r2SCAN molecular dynamics run on aluminum fluoride, Al primary knock-on atom (PKA), α-AlF3 structure, struck atom bonded to 6 F, 176-atom cell, T = 0 K, recoil along [1 -0.14 -0.86 -0.18] (four-index hexagonal axes), 22° off the nearest bond vector, passing 0.5 Å from the F atom 4.1 Å ahead, one 56.3 eV recoil run finished: potential energy over the perfect crystal's (at 35.99 fs) = 29.49 eV, potential energy over the perfect crystal's (at 54.38 fs) = 35.18 eV, potential energy over the perfect crystal's (at 81.07 fs) = 36.47 eV, potential energy over the perfect crystal's (at 122.58 fs) = 33.40 eV, potential energy over the perfect crystal's (at 181.69 fs) = 27.23 eV, potential energy over the perfect crystal's (at 271.8 fs) = 23.02 eV
r²SCAN run on GaN (space group P63mc), recoiling N atom, wurtzite structure, bonded to 4 Ga, 192-atom cell at 0 K, kicked along [0.11 0.08 -0.19 -1], 10° from pointing at a bonded neighbour, on a line that passes 0.3 Å from the Ga atom 1.9 Å ahead, one trajectory after a recoil of 32.6 eV (remark: not checked against measurements) finished: potential energy over the perfect crystal's (at the trajectory's highest frame) = 26.22 eV